First-principles data

Within transition-state theory on optB88-vdW//r2SCAN+rVV10, acetylacetone (enol) adsorbed on methylated amorphous SiO2 (a model of SiOCH), with 2.8 Si-CH3 and 1.4 OH per nm² (1.45 nm² cell) (remark: not checked against measurements; one patch of a glass that a learned potential made; the slab may have a lower form) is found to have a Arrhenius activation energy of molecular desorption (250 °C) of 0.89 eV, a log10 of the rate constant of molecular desorption in s⁻¹ (150 °C) of 6.8, a log10 of the rate constant of molecular desorption in s⁻¹ (250 °C) of 8.9, a log10 of the rate constant of molecular desorption in s⁻¹ (350 °C) of 10.3 and a log10 of the rate constant of molecular desorption in s⁻¹ (450 °C) of 11.2.